According to GGA-PBEsol, TaVNb2O10 (Cm) (remark: doubtful: the cell and its end members may not have kept one structure) has an enthalpy of mixing ΔH_mix from the C2/m end members TaNbO5 and VNbO5 of 17.62 meV per atom.